DFT results

MnFe2Al2 (I4mm), (001) surface by r²SCAN => specific surface energy 1.8 J/m^2
CuInO (P1) by r²SCAN => net magnetic moment μ 0.0 μ_B/atom
SrNb2O5 (R3m) by r²SCAN => ρ_calc 5.85 g/cm3, energy relative to the most stable decomposition products 58 meV/atom, cohesive energy of the solid 6.58 eV/atom, DOS at the Fermi level 0.26 per eV per atom
TiNb2S4 (Pnnm) by PBEsol => shear modulus 84 GPa, Young's modulus 203 GPa
V2OCl4 (P-1) by r²SCAN+U+rVV10 (remark: the magnetic order is undecided) => max. atomic moment 1.53 μB, saturation magnetization 0.33 T, energy gain of the FM state over the most stable alternative spin configuration 0.0 meV per magnetic atom
YRhWO6 (P-31c) by r²SCAN => ρ_calc 6.99 g/cm3, energy relative to the most stable decomposition products 50 meV/atom, cohesive energy of the solid 6.22 eV/atom
ZrTi3Mo2Fe12 (P-62m), double counting: fixed, bands: pbesol, kelvin: 600 by PBEsol+DMFT at 600 K with a fixed double counting, paramagnetic => gap in the paramagnetic DMFT spectral function 0.0 eV, mass enhancement m*/m from DFT+DMFT 1.91, γ per formula unit (DMFT) 150.3 mJ/(mol K²), maximum persistent local magnetic moment along one axis in the paramagnetic state (DMFT) 0.88 μB, largest equal-time local moment along one axis in DMFT 2.02 μB
Ba2FeNi2N2 (Cmce) by r²SCAN => E_f -0.5 eV/atom
Cs8CrO5(N3)3F (P1) by HSE06 => calculated smallest direct gap 1.88 eV, calculated band gap with SOC 1.82 eV
AuIn2Sn (R-3m) by PBEsol => ρ_calc 8.89 g/cm3, energy relative to the most stable decomposition products 57 meV/atom, DOS at the Fermi level 0.36 per eV per atom
magnesium molybdate (F-43m) by r²SCAN => net magnetic moment μ 0.0 μ_B/atom
Mg2Zr5O12 (P-1) by r²SCAN => bulk modulus K 184 GPa